## Lu4CoGa6Al6 in Im-3m
DFT (PBE) results
volume: 18 Å³ per atom

## ZrNbTi2Si4 in Cmmm
DFT (PBEsol) results
density: 5.288 g/cm³
mean distance to the nearest neighbour: 2.619 Å
lattice constant a: 7.348 Å
lattice constant b: 8.917 Å
lattice constant c: 3.760 Å
mean distance from the Nb site to its 12 nearest neighbours: 2.767 Å